First-principles data

Compound & Symmetry & System & Method & Remark & Result \\
\hline
anti-Ruddlesden–Popper Ba4As2O & I4/mmm & - & r2SCAN+rVV10 & - & density 5.23 g/cm³; energy above competing phases -26 meV/atom; cohesive energy 4.36 eV/atom \\
ZrMn4Ni15 & P4/mmm & - & DFT (r2SCAN) & - & formation energy -0.23 eV per atom \\
CaGeSe2 & Pm & - & r2SCAN+rVV10 & - & density 4.49 g/cm³; energy above competing phases 37 meV/atom; cohesive energy 4.17 eV/atom \\
C2N2 & Pbca & (001) surface plane & HSE06, as a correction to r2SCAN+rVV10 & about 0.5 eV more on a face of like energy & ionisation energy by HSE06 9.54 eV; electron affinity by HSE06 3.61 eV \\
Na2BaSi2O6 & P21 & - & DFT (r2SCAN) & - & magnetic moment 0.00 μB per atom \\
Tl3HoSe3 & P21/m & - & r2SCAN+rVV10 & - & bulk modulus 21 GPa \\
Zr2TiN3 & Immm & (010) surface plane & RPBE & - & adsorption energy of CO by RPBE -0.61 eV \\
MnRh6Zn5 & Cmmm & (131) surface plane & DFT (r2SCAN) & - & work function 4.39 eV \\